Simulation summary

At the ωB97M-V/SMD//B3LYP-D4 level, the first transition state in the aqueous cleavage of the Zn-O bond of Zn(OH)(H2O)2-OSn(OH)3 (a cluster model of an oxide of In, Ga, Zn or Sn, such as IGZO or ITO) by oxalic acid (3 further explicit waters, etchant at 1 mol/L, a path on which the metal first binds the new group; at this point: Zn-O forms) shows a WBI of the Zn–O bond to the leaving group of 0.17, an intrinsic atomic orbital partial charge on the central zinc atom of 1.58 e and a partial charge on the leaving oxygen from intrinsic atomic orbital analysis of -0.98 e.

According to ωB97M-V/SMD//B3LYP-D4, the second transition state in the aqueous cleavage of the Zn-O bond of Zn(OH)(H2O)2-OZn(OH)(H2O)2 (a cluster model of an oxide of In, Ga, Zn or Sn, such as IGZO or ITO) by NH2OH (by its O) (3 further explicit waters, etchant at 1 mol/L, a path on which the metal first binds the new group; at this point: Zn-O breaks) has a WBI of the Zn–O bond to the leaving group of 0.04, an intrinsic atomic orbital partial charge on the central zinc atom of 1.54 e and a partial charge on the leaving oxygen from intrinsic atomic orbital analysis of -1.10 e.

According to ωB97M-V/SMD//B3LYP-D4, the second transition state in the aqueous cleavage of the Zn-O bond of Zn(OH)(H2O)2-OSn(OH)3 (a cluster model of an oxide of In, Ga, Zn or Sn, such as IGZO or ITO) by F⁻ (3 further explicit waters, etchant at 1 mol/L, a path on which the metal first binds the new group; at this point: Zn-O breaks) has a WBI of the Zn–O bond to the leaving group of 0.04, an intrinsic atomic orbital partial charge on the central zinc atom of 1.58 e and a partial charge on the leaving oxygen from intrinsic atomic orbital analysis of -0.93 e.

At the ωB97M-V/SMD//B3LYP-D4 level, the intermediate in the aqueous cleavage of the Zn-O bond of Zn(OH)(H2O)2-OZn(OH)(H2O)2 (a cluster model of an oxide of In, Ga, Zn or Sn, such as IGZO or ITO) by H2O2 (keeping its O-O bond) (3 further explicit waters, etchant at 1 mol/L, a path on which the metal first binds the new group; at this point: with the bond whole and a new group other than water on the metal) shows a WBI of the Zn–O bond to the leaving group of 0.15, an intrinsic atomic orbital partial charge on the central zinc atom of 1.53 e and a partial charge on the leaving oxygen from intrinsic atomic orbital analysis of -1.11 e.